{"compound": "gaseous C2H3Cl", "system": "name: chloroethylene", "method": "ωB97M-V//ωB97X-D3(BJ)", "ΔE_relax (cation, neutral geometry → cation geometry) [eV]": -0.24}
{"compound": "gaseous InMe2(SiCl3)", "system": "name: dimethyl(trichlorosilyl)indium", "method": "ωB97M-V//ωB97X-D3(BJ)", "ΔE_relax (cation, neutral geometry → cation geometry) [eV]": -0.91, "anion energy change on optimisation from the neutral molecule's geometry [eV]": -0.67}
{"compound": "gaseous HfCpBr2", "system": "name: dibromo(cyclopentadienyl)hafnium", "method": "ωB97M-V//ωB97X-D3(BJ)", "ΔE_relax (cation, neutral geometry → cation geometry) [eV]": -0.09}
{"compound": "gaseous ZrCl4", "system": "name: zirconium tetrachloride", "method": "ωB97M-V//ωB97X-D3(BJ)", "ΔE_relax (cation, neutral geometry → cation geometry) [eV]": -0.71, "anion energy change on optimisation from the neutral molecule's geometry [eV]": -0.57}
{"compound": "gaseous RhCp(chd)", "system": "name: (1,3-cyclohexadiene)(cyclopentadienyl)rhodium", "method": "ωB97M-V//ωB97X-D3(BJ)", "ΔE_relax (cation, neutral geometry → cation geometry) [eV]": -0.58}
{"compound": "gaseous Se(vinyl)2", "system": "name: divinylselenium", "method": "ωB97M-V//ωB97X-D3(BJ)", "ΔE_relax (cation, neutral geometry → cation geometry) [eV]": -0.24}
{"compound": "gaseous CF3CH2OH", "system": "name: 2,2,2-trifluoroethanol", "method": "ωB97M-V//ωB97X-D3(BJ)", "ΔE_relax (cation, neutral geometry → cation geometry) [eV]": -0.69}
{"compound": "gaseous SiH4", "system": "name: silane", "method": "ωB97M-V//ωB97X-D3(BJ)", "E(cation, rearranged minimum) − E(cation, neutral geometry) [eV]": -1.64}
{"compound": "gaseous CuF(dmap)", "system": "name: (1-dimethylamino-2-propoxo)fluorocopper", "method": "ωB97M-V//ωB97X-D3(BJ)", "remark": "a ground state's spin is unsure; the ion is at best metastable", "ΔE_relax (cation, neutral geometry → cation geometry) [eV]": -0.19}
{"compound": "gaseous Zn(CF3)2", "system": "name: bis(trifluoromethyl)zinc", "method": "ωB97M-V//ωB97X-D3(BJ)", "ΔE_relax (cation, neutral geometry → cation geometry) [eV]": -0.89}
{"compound": "gaseous GaFBr", "system": "name: bromofluorogallium", "method": "ωB97M-V//ωB97X-D3(BJ)", "ΔE_relax (cation, neutral geometry → cation geometry) [eV]": -1.15, "anion energy change on optimisation from the neutral molecule's geometry [eV]": -0.59}
{"compound": "gaseous Ta(NMe2)2", "system": "name: bis(dimethylamido)tantalum", "method": "ωB97M-V//ωB97X-D3(BJ)", "remark": "a ground state's spin is unsure; spin-contaminated", "ΔE_relax (cation, neutral geometry → cation geometry) [eV]": -0.22}
{"compound": "gaseous SiH3Br", "system": "name: bromosilane", "method": "ωB97M-V//ωB97X-D3(BJ)", "ΔE_relax (cation, neutral geometry → cation geometry) [eV]": -0.27}
{"compound": "gaseous GeClBr2", "system": "name: dibromochlorogermyl radical", "method": "ωB97M-V//ωB97X-D3(BJ)", "ΔE_relax (cation, neutral geometry → cation geometry) [eV]": -1.07, "anion energy change on optimisation from the neutral molecule's geometry [eV]": -0.87}
{"compound": "gaseous BCl2(OMe)", "system": "name: dichloro(methoxy)borane", "method": "ωB97M-V//ωB97X-D3(BJ)", "ΔE_relax (cation, neutral geometry → cation geometry) [eV]": -0.51}
{"compound": "gaseous GaO(OH)", "system": "name: hydroxooxogallium", "method": "ωB97M-V//ωB97X-D3(BJ)", "ΔE_relax (cation, neutral geometry → cation geometry) [eV]": -0.22, "anion energy change on optimisation from the neutral molecule's geometry [eV]": -0.75}
{"compound": "gaseous V(SH)2", "system": "name: bis(sulfanyl)vanadium", "method": "ωB97M-V//ωB97X-D3(BJ)", "remark": "spin-contaminated", "ΔE_relax (cation, neutral geometry → cation geometry) [eV]": -0.64}
{"compound": "gaseous PH2(vinyl)", "system": "name: vinylphosphine", "method": "ωB97M-V//ωB97X-D3(BJ)", "ΔE_relax (cation, neutral geometry → cation geometry) [eV]": -1.05}
{"compound": "gaseous WO(OMe)2", "system": "name: dimethoxooxotungsten", "method": "ωB97M-V//ωB97X-D3(BJ)", "ΔE_relax (cation, neutral geometry → cation geometry) [eV]": -0.17}
{"compound": "gaseous AlF2(NH2)", "system": "name: amidodifluoroaluminium", "method": "ωB97M-V//ωB97X-D3(BJ)", "ΔE_relax (cation, neutral geometry → cation geometry) [eV]": -0.56}
{"compound": "gaseous NiCp", "system": "name: (cyclopentadienyl)nickel", "method": "ωB97M-V//ωB97X-D3(BJ)", "ΔE_relax (cation, neutral geometry → cation geometry) [eV]": -0.03}
{"compound": "gaseous NFCl", "system": "name: chlorofluoronitrogen", "method": "ωB97M-V//ωB97X-D3(BJ)", "ΔE_relax (cation, neutral geometry → cation geometry) [eV]": -0.34}
{"compound": "gaseous Se(SMe)2", "system": "name: bis(methanethiolato)selenium", "method": "ωB97M-V//ωB97X-D3(BJ)", "ΔE_relax (cation, neutral geometry → cation geometry) [eV]": -0.56}
{"compound": "gaseous Hdmamp", "system": "name: 1-dimethylamino-2-methyl-2-propanol", "method": "ωB97M-V//ωB97X-D3(BJ)", "ΔE_relax (cation, neutral geometry → cation geometry) [eV]": -1.04}